Computed values

With WC, we obtain for cubic Cu3Pt (Fm-3m) a density of states within about 0.2 eV of the Fermi energy of 0.327 states/eV per atom and a Fermi-surface average of vF of 7.554 10⁵ m/s. With PET-MAD-S 1.6 (machine-learned potential), we obtain for trigonal Pt6GeSi2 (P31m) ((0001)-plane biaxial strain: +1.5%) a V/N of 15.2 Å^3/atom.